{"compound": "K3GdCl6", "space_group": "P21/c", "method": "r2SCAN+rVV10", "net moment [μB/atom]": 0.70}
{"compound": "RbCoOSe", "space_group": "P21", "method": "r2SCAN+rVV10", "net moment [μB/atom]": 0.00}
{"compound": "MgMnGaO4", "space_group": "P4122", "method": "r2SCAN+U", "net moment [μB/atom]": 0.00}
{"compound": "K2VBr4Cl2", "space_group": "C2/m", "method": "r2SCAN+U+rVV10", "net moment [μB/atom]": 0.00}